Computed values

Formula; Space group; Functional; Magnetic polarization J [T]; Fermi-level spin polarization [%]
MgNi2; Fd-3m; r²SCAN; 0.18; -34